Simulation summary

r2SCAN+rVV10 with the gap of HSE06, with independent particles predicts that tetragonal platinous sulfide has a k (film, λ = 248 nm) of 2.33 and a refractive index n of the film at 248 nm of 2.53.

r2SCAN+U with the gap of HSE06, with independent particles gives V3NbO10 [P4/n] a k (film, λ = 248 nm) of 1.30 and a refractive index n of the film at 248 nm of 2.85.

r2SCAN+rVV10, with independent particles gives RuLa2N3 [C2/c] a k (film, λ = 248 nm) of 1.52 and a refractive index n of the film at 248 nm of 2.26.

r2SCAN+rVV10 with the gap of HSE06, with independent particles predicts that MnCd2RbCsTe4 [Ima2] has a k (film, λ = 248 nm) of 1.48 and a refractive index n of the film at 248 nm of 2.51.